DFT results

Compound & System & Method & Remark & d(O–Ru) [Å] & Distance from adsorbate O to the bonded surface Si atom [Å] & z coordinate relative to the highest non-hydrogen atom of the slab without adsorbate [Å] \\
\hline
Si0.5Ge0.5(100), with OH on each dimer's Si and H on its Ge, on alternate sides of the row & O atom (in O3Ru; bonded to Ru, and to Si of the surface) of reacted RuO4 (split into O2Ru (on Ge and Si), O (on Si) and O (on Ge and Si)), coverage 0.82 per nm² & r2SCAN+rVV10 & one random arrangement of the alloy; other products may be lower & 1.96 & 1.62 & 0.1 \\